Computed values

LuAuSn (F-43m), (110) surface, 4.6 Å film / PBE / ionisation energy: 3.6 eV
MoWO₄Br₄ (Pm), sheet, 2 layers / HSE06@PBE / ionisation energy: 7.6 eV
As (Cmce), sheet, 5 layers / r2SCAN+D4 / ionisation energy: 4.5 eV
Zn3SSeTe (Cm), (010) surface, 8.2 Å film / PBE / ionisation energy: 5.6 eV
Ge₄SSeTe₂ (Pm), sheet, 2 layers / LDA (remark: doubtful) / ionisation energy: 4.6 eV
CaH₄CdO₄, sheet / RPBE / ionisation energy: 4.7 eV
InCl (Cmcm), (1 0 0) slab, 8.6 Å film / rSCAN / ionisation energy: 5.4 eV
Ruddlesden–Popper TiLaLiO₄, (1 0 0) slab, 3.8 Å film / r²SCAN / ionisation energy: 6.1 eV